Computed values

| Crystal | Symmetry | Theory | Plasma frequency [eV] | Rms Fermi velocity [×10⁵ m/s] | Resistivity times mean free path [×10⁻¹⁶ Ω m²] | Lowest plasma frequency [eV] | Highest plasma frequency [eV] | Resistivity times mean free path along best axis [×10⁻¹⁶ Ω m²] |
|---|---|---|---|---|---|---|---|---|
| tetragonal Ir4MgZn2Zr | P4/mmm | DFT-r2SCAN | 5.71 | 7.65 | 11.9 | 5.69 | 5.74 | 11.7 |